DFT results

Within DFT-r2SCAN, NbCoSi (Pnma) is found to have a mean energy of a set of vacancies of 2.83 eV.
Within DFT-r2SCAN, the (100) facet of Nb$_3$ZrC$_4$ (Pm$\bar{3}$m) is found to have a surface energy of 1.53 J/m2.